Within r²SCAN+rVV10, the etch step *GaF2 + HCl(g) → *GaF2-Cl + H (on 1 F) (HCl splitting its H-Cl bond) on fluorinated β-Ga2O3(010), with 2.9 terminal F and 8.7 bridging F per nm² (at a site with one Ga that starts bonded to F at 1.75, F at 1.99, O at 1.87, O at 1.87 and O at 2.05 Å, 1.37 nm² cell) (remark: the path only exchanges a proton, and ends with the molecule whole; the surface is metastable, as it has a lower form) is found to have a new Ga-Cl bond length in the product of 2.21 Å.